Simulation summary

| Formula | Space group | Theory | Result |
|---|---|---|---|
| Mn$_2$FeGe$_3$ | Cmmm | DFT-r2SCAN | magnetic moment 1.00 μB per atom |
| CuAl | Pm-3m | MN15-L | density of states within about 0.4 eV of the Fermi level 0.304 states/eV per atom |